Simulation summary

compound	system	functional	remark	quadrupole coupling C_Q of ¹⁷O [MHz]	field-gradient asymmetry η
a-InGaZnO₄ (cooling rate 270 K/ps)	O atom (bonded to 1 In and 2 Ga; 2.65 Å from the defect) at an O vacancy holding one H (charge +1; as H on metal; the missing O was bonded to 1 In, 1 Ga and 1 Zn; nearest metals Ga at 2.0 Å, In at 2.1 Å, Zn at 2.7 Å, In at 3.1 Å and Ga at 3.4 Å)	r2SCAN	such values missed their lab check; a learned potential made the glass	5.72	0.84